First-principles data

At the r²SCAN+rVV10 level, the etch step (*O)3SiF + HF(g) + NH3(g) → (*O)2SiF2 + *OH + NH3(g) (HF breaking the Si-O back bond, with NH3 as the proton's relay) on α-cristobalite SiO2(101) with 4.9 ≡Si-OH per nm² (one OH per surface Si bearing it) (1.63 nm² cell) shows a length of the Si–F bond formed in the reaction, in the product geometry of 1.58 angstrom and a length of the O–H bond formed in the reaction, in the product geometry of 0.96 angstrom.
At the PBEsol with a finer k-mesh on r²SCAN+rVV10 geometries level, an orthorhombic (Pca2_1) Hf0.5Zr0.5O2(001) ferroelectric capacitor with W(110) electrodes at zero bias (8 cation planes thick, ordered alloy, bcc W strained to fit the film, abrupt single-domain model, polarization counted from cubic fluorite, with Ti in place of all the outermost cations at its top interface, at the top electrode) (remark: the same calculation in r2SCAN+rVV10 missed its lab check; includes any change in the interface's bonding) shows an electron barrier change ΔΦn upon polarization switching (away from the electrode minus toward it) of -0.14 eV.
According to r2SCAN, a pair made of a vacancy on the O sublattice and a C-on-O substitution (V_O–C_O) in alpha-alumina (in the lowest form on its migration path) (remark: a rival form or path lies close; not checked against measurements) has a P_min (q = 0), lowest principal value of the elastic dipole tensor Pij (P > 0 for expansion) of 1.9 eV, a middle principal value of the elastic dipole tensor Pij at q = 0 (positive = expands the crystal) of 18.0 eV and a largest eigenvalue of the defect force-dipole tensor at charge 0 (positive when the defect expands the lattice) of 18.4 eV.
At the LAK on r²SCAN geometries level, a Zn atom (bonded to 5 O; 3.80 Å from the defect) at an O vacancy holding two H (charge 0; as two H on metals; the missing O was bonded to 2 In and 2 Ga; nearest metals Ga at 1.8 Å, In at 2.1 Å, Ga at 2.4 Å, In at 2.5 Å and In at 3.6 Å) in amorphous InGaZnO4 (cooled at 270 K/ps) (remark: such values missed their lab check; a learned potential made the glass) shows a ⁶⁷Zn NMR quadrupolar coupling parameter C_Q of 9.3 MHz.